When spinel Co₂GeO₄ is calculated with PBEsol+DMFT at 600 K, the magnetic-ion PDOS normalized to the total DOS at the poorer DMFT gap edge (0 when the gap is absent or determined by a wide band) is 0.0 % and the DMFT lasting moment m averaged over the Co sites is 2.9 μ_B.
We ran r²SCAN on CeNiGe [P63/mmc] and found that its crystallographic density Dx is 7.84 g cm⁻³, its signed distance to the hull of all other phases (positive above) is -38 meV per atom and its cohesive energy of the solid is 4.92 eV per atom.
We ran r2SCANh on Ca2YH7 [I4/mmm] and found that its computed min. direct gap is 2.46 eV and its crystallographic density Dx is 2.65 g cm⁻³.
When TaIrSi [F-43m] is calculated with GGA-PBE, the crystallographic density Dx is 12.66 g cm⁻³ and the cohesive energy of the solid is 7.40 eV per atom.
We ran r²SCAN on B2 YRh and found that its shear modulus of elasticity is 36.3 GPa and its Young's modulus is 99 GPa.
When tetragonal Mn₂NiPtSb₂ [I4̄2d, #122] is calculated with r²SCAN, the net spin moment is 1.37 Bohr magnetons per atom.
We ran r²SCAN on rhombohedral Mn₂Ir₄CuGa [R3̄m, #166] and found that its largest atom-resolved magnetic moment is 3.50 μ_B, its magnetic polarization J is 0.00 T, its magnitude of the spin polarisation of the Fermi-level density of states is 0.0 % and its E(lowest non-FM order) − E(FM) is -103.8 meV per magnetic atom.
When monoclinic La(OH)₃·5H₂O [Cm, #8] is calculated with r2SCAN+rVV10, the net spin moment is 0.00 Bohr magnetons per atom.
We ran r2SCAN+U on BiFeO4 [I41md] and found that its crystallographic density Dx is 7.49 g cm⁻³ and its signed distance to the hull of all other phases (positive above) is 43 meV per atom.
When half-Heusler MnPdSb [F-43m] is calculated with r2SCAN+rVV10, the crystallographic density Dx is 7.97 g cm⁻³, the signed distance to the hull of all other phases (positive above) is -55 meV per atom, the cohesive energy of the solid is 4.04 eV per atom and the density of states at the Fermi level is 0.29 per eV per atom.
When tavorite-type Fe(SO₄)(OH) is calculated with a test of r2SCAN+rVV10's magnetic order (no splitting calculated), the HSE06-calculated average altermagnetic (AM) splitting of opposite-spin bands is 0.000 eV.
We ran r2SCAN+D4 on rhombohedral YOCl (orbitals: Cl O Y) and found that its Y d-orbital contribution to the CBM of an isolated layer is 84 %.
We ran r²SCAN on orthorhombic Pt₂NiGe [Fmmm, #69] and found that its volume is 13.9 A^3/atom.
When LuOF [F-43m] is calculated with r²SCAN, the electronic contribution to the dielectric constant from r2SCAN is 3.39.
We ran r2SCAN+rVV10 on rhombohedral CuNiF₆ [R3̄, #148] and found that its volume is 10.5 A^3/atom.
When cubic LiBe₂ [Fd3̄m, #227] is calculated with r²SCAN, the formation energy is 0.12 eV per atom.